Computed values

Compound; Symmetry; System; Theory; Remark; Result
vacant O site near the interface of SiO2 on Si3N4; -; 0.4 Å from interface 2 in a-Si3N4, coordinated by 2 Si; hybrid DFT (HSE06); "one site in one model; a metastable level; this method missed its lab check; includes rebonding"; "charge transition level above the a-Si3N4 VBM for +2 → +1, at the fixed geometry of the initial charge state 3.53 eV; reorganisation energy released in charge state +1 after vertical charge transition from +2 2.36 eV; ΔQ (+2/+1) 7.1 amu^½ Å"
the reaction SiH3Cl* → SiH3* + Cl* on Si-terminated CoSi2(111); -; -; r²SCAN+rVV10//rev-vdW-DF2; the same calculation in rev-vdW-DF2 missed its lab check; "reaction barrier measured from the adsorbed reactant 0.80 eV; transition-state level on the energy profile, with the gas-phase reactant as zero 0.50 eV"
rutile TiO2 with 2 Ga for Ti and 1 O vacancy in 8 formula units; -; lowest arrangement found, stress-free, space group P1; r²SCAN+rVV10; not checked against measurements; "fraction of O character at the top of the valence band 0.98; Ti contribution to the conduction band minimum 0.88; Ga contribution to the conduction band minimum 0.06; O contribution to the conduction band minimum 0.06"
H at the Σ5 (210)[001] symmetric tilt grain boundary in fcc Rh; -; most stable site, one solute atom per 0.81 nm²; DFT (r2SCAN); -; "r_min(H–Rh) measured from the solute 1.86 angstrom; Bader charge of solute H -0.09 e; H solute Voronoi volume 9.8 Å³"
oxygen vacancy with incorporated fluorine near the interface between amorphous SiO2 and the amorphous InGaZnO4 beneath it; -; in the amorphous SiO2, 5.6 Å away from interface 1; HISS; "one site in one model; shallow levels aren't counted"; stable charge state q for any EF in the a-InGaZnO4 gap 1 e
C; Fd-3m; in biaxial tension in (111), equal strains in the plane, free along its normal; DFT (r2SCAN); -; lowest phonon frequency at 16% biaxial strain (small-supercell wavevectors, translational modes excluded, negative if imaginary) 12.77 THz
bare (0001)-oriented ruthenium surface; -; "Cl atom (in CH3AlCl; bonded to Al, and to Ru of the surface) of reacted AlMeCl2 (split into CH3AlCl (on Ru) and Cl (on Ru)), 0.99 nm⁻² coverage"; r²SCAN on r²SCAN+rVV10 geometries; other products may be lower; "ground-state Bader charge of Cl -0.70 e; net Bader charge of the core-ionized chlorine atom, core-hole charge included -0.10 e; adsorbate Bader electron gain in the core-hole state (overstates charge transfer) 0.57"
monoclinic (P21/c) Hf0.5Zr0.5O2 with Ca on 3.12% of the cation sites and compensating vacancies on 1.56% of the O sites; -; clamped to the polar phase's (001) plane at -1% biaxial strain, in its own lowest orientation, one quasi-random Zr16Hf15CaO63 cell; HSE06 on r²SCAN+rVV10 geometries; not checked against measurements; energy difference from the polar Pca2_1 film, E − E_film(Pca2_1) -45.1 meV per formula unit
bare (100) face of TiN; -; "reaction Mo(C6H6)2 → C12H11Mo* + H* (by C-H scission, on the surface's metal atoms) at a full inhibitor layer of butanethiol (bound by BuSH → C4H9S* + ½ H2; 5.6 per nm²), less one molecule per cell,, 1.78 nm² supercell"; r²SCAN+rVV10; "not checked against measurements; a spectator ligand has slipped on or left its metal; a structure isn't fully relaxed; other bonds change too; the inhibitors move aside, over an unknown barrier; the reference layer relaxed to a lower form"; reaction energy before product desorption, relative to the separated reactants 2.88 eV
HfSiO4; I41/amd; Si on Hf's site, in its lowest form at each charge; DFT (r2SCAN); not checked against measurements; "lowest eigenvalue of the elastic dipole tensor in charge state 0 (positive for lattice expansion) -24.4 eV; intermediate principal elastic dipole component, charge 0 (sign convention: positive = expansive) -19.8 eV; largest principal value of the elastic dipole tensor in charge state 0 (positive for lattice expansion) -2.0 eV"
reaction Nb(CH3O)5(g) + 2 SiH3CH3(g) → NbSi2(s) + 5 HCHO(g) + 9/2 H2(g) + 2 CH4(g); -; -; CCSD(T) with measured sublimation enthalpies and rev-vdW-DF2's formation energy of the solid; -; ΔH_298K for the reaction 5.07 eV
Sr2TiO4:Sn (Ruddlesden-Popper structure, 1 Sn in place of Ti per 4 f.u.); -; P4/m, zero stress, ideal RP cell axes, a ≤ b; DFT (LDA); the same calculation in PBEsol on the r2SCAN+rVV10 structure missed its lab check; "optical relative permittivity parallel to a 4.74; optical dielectric constant along the b axis 4.74; electronic (ion-clamped) permittivity along c 4.62"
dissociative electron ionisation of an isolated InCl2(PH3) molecule into InCl2⁺, neutral PH3 and 2 outgoing electrons; -; -; ωB97M-V//ωB97X-D3(BJ); not checked against measurements; 0 K thermochemical limit for the reaction 8.52 eV
solid Hf(C5Me5)(C7H15N2)(Me)2 (C7H15N2 has SMILES CCN=C[N-]C(C)(C)C); -; disordered molecular solid treated as ordered, P21/c symmetry, primitive cell of 4 formula units, packing assumed from the corresponding zirconium compound; r²SCAN+rVV10//rev-vdW-DF2; the same calculation in rev-vdW-DF2 missed its lab check on differences between like compounds; "vibrationless sublimation energy Δ_subE at 0 K 137.4 kJ/mol; ΔH_subl at 298 K (est., static energy less 2RT) 132.4 kJ/mol"
gas-phase reaction e + NCl2Br → NClBr + Cl⁺ + 2e; -; -; PBE0-D3(BJ)//ωB97X-D3(BJ); not checked against measurements; 0 K thermochemical limit for the reaction 14.41 eV
W(110) + 8.0 F nm⁻² (terrace); -; etch step *WF5 + *F → WF6(g) (the W is an adatom, and takes F from the terrace), 1.13 nm² surface cell; transition-state theory on r²SCAN+rVV10; "not checked against measurements; a higher saddle may lie on the way; the products lie above the transition state"; "log10 of the first-order rate constant k (s⁻¹) for crossing the barrier at 25 °C -14.8; log10 of the first-order rate constant k (s⁻¹) for crossing the barrier at 250 °C -3.2; log10 of the first-order rate constant k (s⁻¹) for crossing the barrier at 600 °C 3.0"
non-crystalline SiO2 with 4.1 surface OH groups per square nanometer; -; "reaction O-H* + Zr(NMe2)4 → O-Zr(NMe2)3* + HNMe2 (Zr(NMe2)4 = tetrakis(dimethylamido)zirconium) at a full inhibitor layer of acetic acid (bound by AcOH + OH* → C2H3O2* + H2O; 3.4 per nm²), less one molecule per cell,, at a gas pressure of 10 Pa, in a 1.45 nm² simulation cell"; transition-state theory on optB88-vdW//r²SCAN+rVV10; "not checked against measurements; from a constrained structure, not a true saddle; one patch of a glass that a learned potential made; the slab has a lower form; with estimated vibrations"; "log10 of the site-normalised net rate (s⁻¹) at 150 °C, parallel reactions not considered 4.2; log10 of the site-normalised net rate (s⁻¹) at 250 °C, parallel reactions not considered 4.1; log10 of the site-normalised net rate (s⁻¹) at 350 °C, parallel reactions not considered 3.8"
entrance-channel complex of the protolysis TiCl4(g) + HN(CH3)2(g) → Ti(N(CH3)2)Cl3(g) + HCl(g); -; spin singlet; ωB97X-D3(BJ); -; "distance between the H and Cl atoms that become bonded in the reaction 2.91 angstrom; MBO(H–Cl) for the bond formed during the reaction 0.00"
gas-phase dissociation ZrCl4(thf)⁺ → ZrCl3(thf) + Cl⁺; -; thf: tetrahydrofuran; ωB97M-V//ωB97X-D3(BJ); not checked against measurements; fragmentation energy at 0 K 8.05 eV
layer of Ti(ads) on Si-terminated C49-TiSi2(021) (axis convention a < c < b); -; surface cell area 1.36 nm²; rev-vdW-DF2; "not checked against measurements; lies above a mixture of thinner and denser layers in rev-vdW-DF2; the program warned about an electronic state"; "E_form per adsorbate (mean, 11.1 nm⁻², μ_Ti = bulk Ti) -0.05 eV; E_form per adsorbate (mean, 12.5 nm⁻², μ_Ti = bulk Ti) -0.04 eV; E_form per adsorbate (mean, 14.7 nm⁻², μ_Ti = bulk Ti) -0.07 eV"
dissociative electron attachment to gas-phase Al(OAc)2 forming OAc⁻ and Al(OAc); -; -; B2GP-PLYP-D3(BJ)//ωB97X-D3(BJ); not checked against measurements; 0 K thermochemical limit for the reaction 0.70 eV
wz-GaN:Be,Si with 25% Be and 25% Si as percentages of all cation sites; -; stress-free, Ga24Be12Si12N48 SQS supercell, one configuration; DFT (r2SCAN); not checked against measurements; "lattice parameter a 3.040 angstrom; lattice parameter c 4.942 angstrom"
amorphous Si3N4 with 4.3 NH2 and 4.3 NH per nm²; -; "reaction N-H* + HfCp(NMe2)3 → N-Hf(C5H5)(NMe2)2* + HNMe2 (HfCp(NMe2)3 = (cyclopentadienyl)tris(dimethylamido)hafnium) at a full inhibitor layer of 1,2,4-triazole (bound by triazole + NH2* → C2H2N3* + NH3; 3.4 per nm²), 1.16 nm² cell"; r²SCAN+rVV10; "an unconfirmed saddle; one patch of a glass that a learned potential made; the slab has a lower form"; "shorter active H-N distance in the transition state 1.21 angstrom; longer active H-N distance in the transition state 1.41 angstrom; shorter active Hf-N distance in the transition state 2.21 angstrom; longer active Hf-N distance in the transition state 4.25 angstrom"
gaseous Ru(NH2)3⁻; -; singlet, anion of: triamidoruthenium; ωB97M-V//ωB97X-D3(BJ); -; electronic energy difference (triplet minus singlet) 0.50 eV